BEEF-vdW on rev-vdW-DF2 geometries predicts that an ordered monolayer of the carboxylic acid C8H8O2 (R-COOH → RCOO* + H*, R = benzyl, H* on a surface anion) on clean (111) facet of Cu2O (3.23 molecules per nm², 1 per cell) (remark: not checked against measurements; a non-stoichiometric surface may be more stable; protons moved, so the layer isn't quite the equation's product; includes a rearrangement of the surface) has a monolayer formation energy per molecule from the uncoated substrate and the vapor (negative values favorable) of -1.57 eV.
r²SCAN predicts that cleavage fracture on a (10-10) plane decorated with B_Ga substitutional defects in gallium(III) nitride (space group P63mc) (wurtzite structure, 1.51 B per nm² or 1 per 4 primitive cells of the plane, neutral cell, cut between atomic planes 1.84 Å apart, with Ga and N outermost on both sides, with B on the relaxed surface after cleaving) (remark: may be a surface state) has a vacuum-referenced binding energy of the highest occupied state of the B-bearing face of 5.86 eV.
r²SCAN gives P on In's site next to Sn on In's site in zinc-blende InP (space group F-43m) (charge +1, Cs symmetry, local vibrational mode: the 11th highest of 11, in a phonon gap) a vibration angle of the defect's P atom from a ⟨110⟩ direction of 4 degrees.
GGA-PBEsol gives the band of the bend of OH bonded to two Hf (the 4th highest in wavenumber of 5 such; 2 modes per cell) at the reacting site after the step O-H* + (O)2HfCl2* → (O)3HfCl* + HCl (earlier: HfCl4 binds at O-H and loses Cl as HCl, then the grafted group loses Cl as HCl to another O-H; one surface proton had also moved) on HfO2(001) (monoclinic, hydroxylated, 7.6 bridging OH/nm²) (1.1 nm² cell) (remark: such values missed their lab check in r2SCAN+rVV10; the product may have lower forms) an intensity-weighted harmonic frequency ΣI_iω_i/ΣI_i of 827 1/cm.